DFT results

At the rev-vdW-DF2 level, InGa5Te3Se3 in Cm (+1% biaxial strain in the (001) plane) shows an atomic volume of 29.3 Å³/atom.

According to PBEsol, CaP2GeO6 in R-3 has an isotropic Poisson ratio (VRH) of 0.338, a speed of sound (longitudinal, polycrystalline) of 5.474 km/s, an aggregate shear-wave velocity V_S of 2.705 km/s and a θ_D from the mean sound velocity of 380.8 K.

According to PBEsol, CaFeOTe in P21/m, monoclinic (-1% biaxial strain in the (001) plane) has a magnetic moment per atom of 0.00 μ_B/atom.

At the rSCAN level, SnS in P21/m, monoclinic (+2% biaxial strain in the (001) plane, other dimensions held) shows a hole conductivity effective mass (directional harmonic mean) of 0.214 m₀. When unstrained SnS (orthorhombic, Pnma) is measured, the hole mass is 0.95 m_e (density-of-states).

According to PBEsol+DMFT, LiNbO3-type ZnTiO3 has a theoretical VBM–CBM gap of 3.96 eV. Experimentally, ZnTiO3 (R-3) has a band gap of 3.1 eV.

At the PBEsol+DMFT level, NdCuO3 in Pm-3m, cubic shows a largest persistent d-electron local moment in the paramagnet of 0.096 μ_B, a largest instantaneous d-electron local moment of 0.945 μ_B and a QP mass enhancement of 1.292.

At the PBEsol level, BaSi7P10 in P1, triclinic (-0.8% biaxial strain in the (001) plane) shows an electron effective mass of 0.32 m₀.

According to rMS-RPBEl, PbMgYTaO6 in F-43m, cubic has a formation energy per atom of -2.33 eV atom⁻¹.